{"formula": "MoH2Cp2 adsorbed on Mo(110) precovered with 11.4 O per nm²", "case": "surface cell area 1.75 nm²", "xc": "rev-vdW-DF2", "remark": "the layer has a lower arrangement that the search missed", "d_min(Mo_ads-Mo_surf) [Å]": 2.65, "shortest C–Mo bond length between adsorbate and surface [Å]": 2.27, "shortest H–Mo bond length between adsorbate and surface [Å]": 1.90, "r_max(C–C), adsorbate-internal bonds [Å]": 1.50, "largest Mo-C bond length inside the adsorbate [Å]": 2.40, "largest Mo-H bond length inside the adsorbate [Å]": 1.87}